Simulation summary

Within r²SCAN, Hf4AlNbC6 [C2] (remark: doubtful: it includes the strain energy of another functional's geometry) is found to have a ΔH_mix relative to Hf5NbC6 (C2/m) and Al5NbC6 (C2/m) of 48.38 meV per atom.